Computed values

compound  system  theory  remark  Pd 3d5/2 binding energy (referenced to the Fermi level, calibrated to one measured line) [eV]  palladium 3d5/2 core-electron binding energy shift (ΔCEBE) from the same level in the substrate [eV]
bare Pd(111) surface  surface Pd atom (bonded to 9 Pd, and to Br of the adsorbate; level with the adsorbate-free surface's top heavy atom; one of 3 alike) beside reacted HBr (split into Br (on Pd) and H (on Pd)), coverage 0.95 per nm²  RPBE ΔSCF on r2SCAN+rVV10 geometries  other products may be lower  335.06  -0.03